First-principles data

compound	symmetry	theory	bulk modulus B0 [GPa]
Sc4In2O	I4/mmm	PBEsol	84
MoRuGe4	P21/m	PET-OMAD-S (machine-learned potential)	158